DFT results

Rb3TiF7 [P4/mbm] was studied in r²SCAN shifted to the HSE06 gap, where its long-wavelength refractive index equals 1.49, its high-frequency dielectric constant ε∞ equals 2.23, its index of refraction n for 589 nm light equals 1.50, its long-wavelength refractive-index anisotropy equals 0.008, its birefringence (λ = 589 nm) equals 0.008 and its Abbe no. equals 64.